[HSE06 ΔSCF on r²SCAN+rVV10 geometries] bare monoclinic HfO2(-111), Br atom (in Br3Si; bonded to Si) of reacted SiBr4 (split into Br3Si (on Hf and O) and Br (on Hf)), coverage 0.76 per nm² (remark: not checked against measurements; other products may be lower): Br 3d5/2 core-electron binding energy shift (ΔCEBE) relative to Br bound to Si in an isolated SiBr4 molecule = -0.60 eV
[HSE06 ΔSCF on r²SCAN+rVV10 geometries] (101)-oriented α-cristobalite SiO2 with a single-silanol surface concentration of 4.9 × 10¹⁴ cm⁻², Br atom (in a molecule with no bond to the surface; bonded to 3 F) of intact adsorbed BrF3, areal coverage of 0.61 per square nanometer (remark: not checked against measurements; less sure, as electrons probably drifted into a level that the hole pulls down): Br 3d5/2 core-level shift with respect to Br bound to 3 F atoms in gaseous BrF3 = -1.29 eV